crystal & case & theory & remark & XPS chemical shift of Hf 4f7/2 from the substrate component [eV] \\
\hline
amorphous HfO$_2$ surface at a coverage of 6.7 OH per nm² & surface Hf atom (bonded to 6 O, and to F of the adsorbate; 3.3 Å below the adsorbate-free surface's top heavy atom; one of 2 alike) beside intact adsorbed TaF5, areal coverage of 0.84 per square nanometer & PBEsol ΔSCF on r2SCAN+rVV10 geometries & its lab check passed, but had no case like this; one small patch, and a learned potential made the glass; less sure for a transition metal in a compound & 0.23 \\